Simulation summary

| formula | symmetry | case | theory | ionization potential [eV] |
|---|---|---|---|---|
| monoclinic Sc2TiSiO7 | Cm | (010) face, film 12.9 angstroms in thickness | DFT (LDA) | 6.56 |
| orthorhombic perovskite sodium magnesium fluoride | - | (001) face, film 8.0 angstroms in thickness | PBEsol+D3(BJ) | 7.98 |